Simulation summary

r²SCAN run on NaPb3S4 in Pm-3m, no. 221 finished: volumetric mass density = 6.52 g cm⁻³, energy of cohesion = 3.39 eV/atom, D(EF) = 0.376 per eV per atom
r²SCAN run on CaCu3Zn2 in Amm2, no. 38 finished: volumetric mass density = 6.41 g cm⁻³, ΔE vs. competing phases = 6 meV per atom, energy of cohesion = 2.98 eV/atom, D(EF) = 0.38 per eV per atom
r²SCAN run on AlVO4 in P3121 finished: volumetric mass density = 2.54 g cm⁻³, ΔE vs. competing phases = 32 meV per atom, energy of cohesion = 6.10 eV/atom
r²SCAN run on BaAlSi in P-6m2, no. 187 finished: volumetric mass density = 3.82 g cm⁻³, ΔE vs. competing phases = -30 meV per atom, energy of cohesion = 3.90 eV/atom, D(EF) = 0.46 per eV per atom
r²SCAN run on LiPd2As in Fm-3m, no. 225 finished: volumetric mass density = 8.67 g cm⁻³, ΔE vs. competing phases = 51 meV per atom, energy of cohesion = 3.67 eV/atom, D(EF) = 0.48 per eV per atom
r2SCAN+rVV10 run on vacancy-ordered double perovskite Cs2PtCl6 in Fm-3m finished: volumetric mass density = 4.30 g cm⁻³, ΔE vs. competing phases = -194 meV per atom, energy of cohesion = 3.32 eV/atom [experimental value: density = 4.197 g/cm³]
r²SCAN run on KCu4Te5 in Immm, no. 71 finished: volumetric mass density = 5.61 g cm⁻³, ΔE vs. competing phases = 21 meV per atom, energy of cohesion = 3.05 eV/atom, D(EF) = 0.29 per eV per atom
GGA-PBEsol run on RbLi2AcF6 in P4/mmm, no. 123 finished: volumetric mass density = 5.99 g cm⁻³
r2SCAN+D4 run on HTeO2Cl in P212121, no. 19 finished: volumetric mass density = 4.09 g cm⁻³, ΔE vs. competing phases = 17 meV per atom
r2SCAN+rVV10 run on Ca3LaPd4N4 in P4/mmm, no. 123 finished: volumetric mass density = 6.22 g cm⁻³, ΔE vs. competing phases = 90 meV per atom, energy of cohesion = 4.72 eV/atom, D(EF) = 0.54 per eV per atom
r²SCAN run on Ni3Ga2Si in P6/mmm finished: volumetric mass density = 7.05 g cm⁻³, ΔE vs. competing phases = 124 meV per atom, energy of cohesion = 4.39 eV/atom, D(EF) = 0.49 per eV per atom
optB86b-vdW run on ZrTeSe in P3m1, no. 156 finished: volumetric mass density = 5.98 g cm⁻³, ΔE vs. competing phases = 2 meV per atom, D(EF) = 0.22 per eV per atom
r2SCAN+rVV10 run on KMgBi in P4/nmm, no. 129 finished: volumetric mass density = 4.57 g cm⁻³, ΔE vs. competing phases = -153 meV per atom, energy of cohesion = 2.38 eV/atom
r2SCAN+rVV10 run on Sn3AsBr3 in R3m, no. 160 finished: volumetric mass density = 5.00 g cm⁻³, ΔE vs. competing phases = 131 meV per atom, energy of cohesion = 2.99 eV/atom
r²SCAN run on LiTlO2 in I41/amd, no. 141 finished: volumetric mass density = 8.46 g cm⁻³, ΔE vs. competing phases = 33 meV per atom, energy of cohesion = 3.57 eV/atom
r2SCAN+rVV10 run on PbInCl3 in R3c, no. 161 finished: volumetric mass density = 4.93 g cm⁻³, ΔE vs. competing phases = 55 meV per atom, energy of cohesion = 3.16 eV/atom